Computed values

When the gas-phase dissociation ZrF4(PH3) → ZrF3(PH3) + F is calculated with r²SCAN-D4//ωB97X-D3(BJ) (remark: not checked against measurements), the bond dissociation energy at 0 K is 6.65 eV. When the gas-phase dissociative ionization e⁻ + Mg(OH)(OtBu) → Mg(OtBu)⁺ (rearranged) + OH + 2 e⁻ is calculated with PBE0-D3(BJ)//ωB97X-D3(BJ) (remark: not checked against measurements), the thermochemical threshold energy at 0 K is 11.49 eV. We ran ωB97M-V//ωB97X-D3(BJ) on gaseous CaF⁻ (anion of: calcium monofluoride) and found that its ground-state spin multiplicity is 1. When a pair of neutral B atoms in vacuum (lowest electronic state found, unrestricted calculation) is calculated with scalar-relativistic r²SCAN, the expectation value of S² (0.25 Å apart) is 0.00, the expectation value of S² (0.3 Å apart) is 0.00, the expectation value of S² (0.35 Å apart) is 0.00, the expectation value of S² (0.4 Å apart) is 0.00, the expectation value of S² (0.45 Å apart) is 0.00 and the expectation value of S² (0.5 Å apart) is 0.00. When the reaction La* + 3 F* + 2 HNMe2(g) → La vacancy + LaF(NMe2)2(g) + 2 HF(g) at a top La atom (originally bonded to 9 F) on (0001)-oriented LaF₃ surface (surface unit cell of 1.33 nm²) is calculated with HSE06-D3(BJ)//r²SCAN+rVV10 (remark: r2SCAN+rVV10 missed its lab check on which materials etch), the overall reaction energy per atom removed is 8.76 eV. We ran transition-state theory on optB88-vdW//r²SCAN+rVV10 on the reaction Ti(NMe2)4 → C8H23N4Ti* + H* (by C-H scission; Ti(NMe2)4 = tetrakis(dimethylamido)titanium) at a full inhibitor layer of butanethiol (bound by BuSH → C4H9S* + ½ H2; 5.7 per nm²) on pristine Ru(0001) (10 Pa gas pressure, 1.57 nm² cell) (remark: not checked against measurements; a surface atom is drawn up, over an unknown barrier; from a constrained structure, not a true saddle; the final products' energy is unknown; with estimated vibrations) and found that its log10 of the net rate per site in s⁻¹, ignoring competing reactions (150 °C) is -55.8, its log10 of the net rate per site in s⁻¹, ignoring competing reactions (250 °C) is -46.5 and its log10 of the net rate per site in s⁻¹, ignoring competing reactions (350 °C) is -40.1. We ran LAK on r²SCAN geometries on a Zn atom (bonded to 4 O; 3.91 Å from the defect) at an O vacancy (charge 0; the missing O was bonded to 3 Ga; nearest metals Ga at 1.5 Å, Ga at 1.7 Å, Ga at 2.3 Å, Ga at 3.1 Å and Zn at 3.1 Å) in amorphous indium gallium zinc oxide with an atomic ratio of In:Ga:Zn = 1:4:1 (remark: such values missed their lab check; a learned potential made the glass) and found that its quadrupole coupling C_Q of ⁶⁷Zn is 46.3 MHz. We ran r²SCAN with HSE06 band edges on an I_Ge center in GeSi₃ (space group #115) (ordered alloy, chemical potentials referenced to the elemental phases) (remark: not checked against measurements) and found that its formation energy with Fermi level in mid gap is 3.66 eV and its most stable charge with Fermi level in mid gap is 1 e. When interstitial H in amorphous In-Zn oxide (In:Zn = 1:2) is calculated with HSE06 (remark: a learned potential made the glass; not checked against measurements; in r2SCAN it would probably ionise first at some sites; a larger cell would probably lower r2SCAN's barrier at some sites), the standard deviation over sites of the lowest single-hop barrier (charge -1, H moves among the metals) is 0.36 eV. We ran PBEsol on HSE06 geometries on interstitial Hf in diamond cubic Si (space group Fd-3m) (charge +2, spin 1, about C3v symmetry, nucleus: Si with 4 Si at 2.33 to 2.44 Å and 1 Hf at 2.56 Å, 2.56 Å from the atom with the most spin) (remark: the ground state is unsure; the isotropic part lacks core polarization) and found that its isotropic ²⁹Si hyperfine coupling a is 1.78 MHz and its axial ²⁹Si hyperfine coupling b (A∥ = a + 2b) is 0.97 MHz. When the reaction SiCl2I2* → SiCl2I* + I* on Si-terminated IrSi(011) (axes b < a < c) is calculated with optB88-vdW//rev-vdW-DF2 (remark: the same calculation in rev-vdW-DF2 missed its lab check; DFT didn't follow the whole path), the activation barrier from the adsorbed reactant is 0.12 eV and the energy of the transition state relative to the gas-phase reactant is -0.75 eV. When CH₂NH_ads → CHNH_ads + H_ads on aluminum-terminated theta-phase CuAl₂(001) is calculated with rev-vdW-DF2, the C-H distance in the transition state (breaking bond) is 1.76 Å, the magnitude of the transition state's imaginary frequency (rigid slab) is 359 cm-1, the net Bader charge on the adsorbate in the transition state is -1.62 e and the zero-point correction to the forward barrier is -0.17 eV. We ran ωB97M-V/SMD//B3LYP-D4 with no outer waters on [Sc(C₄H₄O₆)(H₂O)₄]⁺ in aqueous solution (pentagonal bipyramidal, singlet, ligand bound by 1 alcohol OH and 2 carboxyl O, protonated at alcohol O and coordinated alcohol O; ligand, in any protonation state: L-tartrate) and found that its intrinsic atomic orbital charge on Sc is 1.43 e, its intrinsic atomic orbital charge on the L-tartrate ligand is -1.20 e, its mean intrinsic atomic orbital charge per water ligand is 0.19 e and its intrinsic atomic orbital charge on the most positive H is 0.445 e. We ran r²SCAN+rVV10 on a C atom (in C2H5; bonded to 2 H and C, and to 3 W of the surface) of reacted EtI (split into C2H5 (on W) and I (on W)) on bare W(110) surface (at a coverage of 0.88/nm²) (remark: other products may be lower) and found that its shortest bond length C-H is 1.12 Å, its longest bond length C-H is 1.14 Å, its bond length C-C is 1.53 Å, its shortest bond length C-W (to the surface) is 2.30 Å, its longest bond length C-W (to the surface) is 2.43 Å and its height above the adsorbate-free surface's top heavy atom is 1.7 Å. When interstitial B in monoclinic HfO2 (space group P21/c) (net spin 1 μB at charge +2 and 0 μB at charge +1, in a metastable form at charge +1) is calculated with HISS (remark: one charge is never the lowest (negative U); such values missed their lab check), the vertical emission energy if radiative (electron capture at charge +2) is 0.68 eV and the vertical photoionization energy (electron release from charge +1) is 3.89 eV. We ran HSE06 on TaPt₃ (space group #59) (r²SCAN meta-GGA geometry, axes labelled b, c, a from longest to shortest) and found that its mean Fermi velocity is 5.67 ×10⁵ m/s. When BaSnO₃ in its perovskite form ((001)-oriented film under -2% biaxial strain, space group I4/mcm) is calculated with PBEsol (remark: not checked against measurements), the strain energy relative to the stress-free cell is 47.3 meV per formula unit and the mean in-plane stress (positive if tensile) is -5.8 GPa. When the monoclinic β polymorph of Ga₂O₃ (C2/m) with Ga-site Nb doping (site fraction 4.17%, dopant density 1.6×10²¹/cm³) (uncharged dopants in a regular array, each next to 6 oxygen atoms, r2SCAN lattice as before doping, mirror-only site symmetry, SOC ignored) is calculated with LAK on r²SCAN geometries (remark: the same calculation in HSE06 missed its lab check; dopant states pin the Fermi level, so the carrier count is an estimate), the optical effective mass along a (undoped host with as many electrons in rigid bands) is 0.367 m_e, the optical effective mass along b (undoped host with as many electrons in rigid bands) is 0.364 m_e and the optical effective mass normal to a and b (undoped host with as many electrons in rigid bands) is 0.355 m_e. When copper impurity at the Σ5 (210)[001] symmetric tilt boundary in fcc rhodium (Rh-site substitution, solute areal density 6.19 nm⁻²) is calculated with r²SCAN, the shortest Cu-Rh distance is 2.34 Å, the Bader charge of the Cu solute is 0.19 e and the expansion normal to the boundary, relative to the clean one is -0.18 Å. We ran r²SCAN on B_Si–F_O in α-quartz SiO₂ (space group #154) (charge 0, C1 symmetry, local vibrational mode: the 3rd highest of 5, in a phonon gap) (remark: its lab check passed, but had no case like this) and found that its harmonic wavenumber is 936 cm-1 and its harmonic wavenumber (¹⁰B in place of ¹¹B at the defect's B) is 943 cm-1. When monoclinic (P21/c) Hf0.5Zr0.5O2 with Fe on 12.5% of the cation sites and compensating vacancies on 3.12% of the O sites (stress-free, one quasi-random Hf14Zr14Fe4O62 cell) is calculated with PBEsol (remark: not checked against measurements), the mean optical permittivity is 5.41. We ran HSE06 on V_O in amorphous In-Zn-O (In:Zn = 1:3 at. ratio) (S3 (153-atom structural model)) (remark: a learned potential made the glass; not checked against measurements; the highest saddle's energy is only estimated) and found that its long-range migration barrier from the deepest site (charge +2) is 1.67 eV. When Pb₂Bi₂Te₅ (space group #164) (crystal structure from r2SCAN) is calculated with HSE06 + Boltzmann transport with a constant relaxation time (remark: the same calculation in r2SCAN missed its lab check on Hall coefficients for a constant mean free path; without dispersion, so weakly bound layers or chains may lie too far apart; its Fermi surface is small, so slight doping could change this greatly; it has a gap, or nearly one, in some functional, so may be no metal; this method found a gap on its coarse mesh, which may be false; so anisotropic that a polycrystal's value can lie far from the mean), the ordinary weak-field Hall coefficient at 295 K (negative if electron-like) (field along a) is 240 ×10⁻¹⁰ m³/C, the ordinary weak-field Hall coefficient at 295 K (negative if electron-like) (field along c) is 91.0 ×10⁻¹⁰ m³/C and the ordinary weak-field Hall coefficient at 295 K (negative if electron-like) (averaged over directions) is 190 ×10⁻¹⁰ m³/C. We ran DD-PBE0 + transition-state theory with r²SCAN prefactors on an O vacancy in amorphous In-Ga-Zn oxide (In:Ga:Zn = 2:1:2) (161-atom sample no. 7) (remark: a learned potential made the glass; not checked against measurements; the highest saddle's energy is only estimated) and found that its activation energy of the defect's diffusivity (charge +2, 100 to 400 °C) is 1.40 eV and its log10 of the diffusivity's Arrhenius prefactor in cm²/s (charge +2, 100 to 400 °C) is -0.5. When the WN/o-ZrO₂/WN stack in short circuit ((001)-oriented Pca2_1 film, W-terminated (0001) electrodes) (t_FE = 8 cation layers, WN (NiAs type) strained to the FE, abrupt interfaces, single domain, P referenced to Fm-3m fluorite) is calculated with spin-polarized r²SCAN+rVV10 on geometries relaxed without spin (remark: the same calculation in r2SCAN+rVV10 missed its lab check; the electrode is strained by up to 6.8%; includes any change in the interface's bonding), the change in the electron barrier on polarization switching (pointing away from the electrode minus toward it) is 0.06 eV. When hydrogen interstitial near the interface between monoclinic HfO₂(001) and amorphous SiO₂ (0.6 Å into the monoclinic HfO2 from interface 2, bonded to 1 O at charge +2, bonded to 1 Hf + 1 Si at charge -1) is calculated with HSE06 (remark: one site in one model; its depth differs with its charge), the net spin moment (charge state -1) is 0.00 μB, the length of the H atom's shortest bond, to Si (charge state -1) is 1.505 Å and the intrinsic atomic orbital (IAO) charge of the H atom (charge state -1) is -0.23 e. We ran r²SCAN on an O atom (bonded to 2 In and 1 Ga; 2.86 Å from the defect) at interstitial H (charge -1; as H on metal; nearest metals In at 1.8 Å, Ga at 2.7 Å, Zn at 2.9 Å, Ga at 2.9 Å and In at 2.9 Å) in a-InGaZnO₄ model prepared by cooling at 3 K/ps (remark: such values missed their lab check; a learned potential made the glass; usually not the lowest form at this charge; includes a lasting rearrangement of the glass) and found that its quadrupole coupling C_Q of ¹⁷O is 5.12 MHz and its field-gradient asymmetry η is 0.52. When SiCl₄ adsorbed on the clean Cu(100) surface (associative (non-dissociative) adsorption at 0.99 nm⁻²) is calculated with rev-vdW-DF2 (remark: the same calculation in r2SCAN+rVV10 missed its lab check; at best metastable, as a reacted form is lower in r2SCAN+rVV10), the adsorption energy (negative if bound) is -0.41 eV. We ran r²SCAN on an O atom (bonded to 3 In and 1 Zn; 2.86 Å from the defect) at an O vacancy holding one H (charge -1; as H on metal; the missing O was bonded to 2 In and 1 Ga; nearest metals In at 1.7 Å, In at 1.8 Å, In at 2.1 Å, In at 3.0 Å and In at 3.6 Å) in amorphous indium gallium zinc oxide with an atomic ratio of In:Ga:Zn = 4:1:1 (remark: such values missed their lab check; a learned potential made the glass; it may ionize in a larger cell; metals trap two of the electrons, and in HSE06 such forms are almost never as stable as charge +1) and found that its quadrupole coupling C_Q of ¹⁷O is 3.00 MHz and its field-gradient asymmetry η is 0.30. When the gas-phase dissociation PdO → Pd + O is calculated with CCSD(T)//ωB97X-D3(BJ) (remark: not checked against measurements), the bond dissociation energy at 0 K is 2.31 eV. When As-site Sb at the (111) ISF in InAs (space group #216) (in the q = 0 charge state) is calculated with r²SCAN (VASP) (remark: not checked against measurements), the segregation energy (on the site nearest the fault plane, negative if bound) is -0.007 eV. When tricarbonyl(trimethylenemethane)ruthenium adsorbed on a full inhibitor layer of methanesulfonic acid (bound by MeSO3H + NH2* → CH3SO3* + NH3; 3.4 per nm²) on amorphous Si3N4 with 4.3 NH2 and 4.3 NH per nm² (1.16 nm² cell) is calculated with transition-state theory on r²SCAN+rVV10 (remark: not checked against measurements; one patch of a glass that a learned potential made; the slab has a lower form; with estimated vibrations), the Arrhenius activation energy of molecular desorption (250 °C) is 0.56 eV, the log10 of the prefactor of molecular desorption in s⁻¹ (250 °C) is 17.6, the log10 of the rate constant of molecular desorption in s⁻¹ (150 °C) is 10.8, the log10 of the rate constant of molecular desorption in s⁻¹ (250 °C) is 12.1 and the log10 of the rate constant of molecular desorption in s⁻¹ (350 °C) is 13.0.